| formula | space group | system | theory | remark | Hf-177 isotropic HFCC [MHz] | dipolar ¹⁷⁷Hf hyperfine coupling constant T (A∥ = a_iso + 2T) [MHz] |
|---|---|---|---|---|---|---|
| monoclinic HfO2 | P21/c, #14 | W_{Hf}-v_{Hf} pair, charge -1, spin 1/2, about C1 symmetry, nucleus: Hf with 7 O at 2.05 to 2.21 Å, 2.11 Å from the atom with the most spin | r2SCAN on HSE06 geometries | this charge is never the stable one; the isotropic part lacks core polarization | -26.5 | -0.52 |
| cubic O3Y2 | Ia-3, #206 | Hf_{Y}-Hf_{Y} pair, charge -1, spin 1/2, on the Y site with 6 O at a mean 2.28 Å and the Y site with 6 O at a mean 2.28 Å, about C1 symmetry, nucleus: Hf with 5 O at 2.07 to 2.26 Å, part of the defect, 3.88 Å from the atom with the most spin | HSE | hardly checked against measurements for such a metal; the isotropic part lacks core polarization | -0.81 | 0.32 |
| HfO4Zr | Pc, #7 | Si_{Hf}-O_{i} pair, polar orthorhombic phase, Hf and Zr in alternate (001) planes, charge -1, spin 1/2, about C1 symmetry, nucleus: Hf with 7 O at 2.04 to 2.22 Å, 3.42 Å from the atom with the most spin | HSE | this charge is never the stable one; the isotropic part lacks core polarization | -9.28 | 1.19 |
| hexagonal La2O3 | - | Hf_{La}-H_{i} pair, charge -1, spin 1/2, about Cs symmetry, nucleus: Hf with 5 O at 2.05 to 2.12 Å and 1 H at 2.10 Å, part of the defect, 4.13 Å from the atom with the most spin | HSE | hardly checked against measurements for such a metal; a lower, rearranged state exists; the cell is far too small for this state; the isotropic part lacks core polarization | 11.8 | 0.34 |
| zircon-type HfO4Si | - | point defect Ge_{Hf}, charge +1, spin 1/2, about C1 symmetry, nucleus: Hf with 8 O at 2.06 to 2.37 Å, 2.16 Å from the atom with the most spin | r2SCAN on HSE06 geometries | the isotropic part lacks core polarization | -15.1 | 0.41 |